First-principles data

Si, (001) facet, film thickness: 6.8 Å, termination: H by SCAN → electron affinity 3.57 eV
AlN (aluminum nitride), (10-10) facet, film 5.4 angstroms in thickness by MS2 → electron affinity 2.99 eV; vs expt.: AlN (P63mc): electron affinity 1.9 eV
CsKTe3 (cesium potassium telluride) (space group Cmc21, orthorhombic), (110) facet, film 20.8 angstroms in thickness by HSE06@PBE → electron affinity 3.67 eV
GaS (gallium sulfide), nanosheet by optB86b-vdW → electron affinity 4.12 eV
Cd2Zn2Se3Te (space group Cm, monoclinic), (010) facet, film 6.3 angstroms in thickness by r²SCAN → electron affinity 3.58 eV
LiSbSe2 (space group P21/m), (010) surface, 8.6 Å film by revPBE+D3(BJ) → electron affinity 4.42 eV
CuNbO3 (space group R-3c), (11-20) surface, 7.7 Å film by GGA-PBEsol → electron affinity 4.70 eV
Bi2Sb2S3Te3 (space group C2/m, monoclinic), nanosheet, 2 layers thick by revTPSS → electron affinity 4.75 eV
Sc2O3 (scandium oxide) (space group R-3c, rhombohedral), (0001) facet, film 9.4 angstroms in thickness by GGA-PBE → electron affinity 3.87 eV
Ga3AlP2As2 (space group Cm, monoclinic), (010) facet, film 9.8 angstroms in thickness by revPBE → electron affinity 4.25 eV
HfZr2S6 (space group P-3m1), (11-20) surface, 9.4 Å film by GGA-PBEsol → electron affinity 5.07 eV
ordered Cd0.5Zn0.5S (space group R3m, rhombohedral), (11-20) facet, film 5.9 angstroms in thickness by r²SCAN → electron affinity 3.71 eV
BAlN2 (space group Pmn21, orthorhombic), (010) facet, film 15.1 angstroms in thickness by GGA-PBEsol → electron affinity 4.60 eV
SnPtSe4 (tin platinum selenide) (space group C2/m, monoclinic), nanosheet, 2 layers thick by PBE+D3(BJ) → electron affinity 4.78 eV
Mg4ZnO5 (space group C2/m), (110) surface, 8.5 Å film by GGA-PBEsol → electron affinity 3.32 eV
Sb4AsTe4Br, neutral Te vacancy (site 1 of 4) in a sheet, 20-atom cell by GGA-PBE (remark: doubtful) → electron affinity 5.06 eV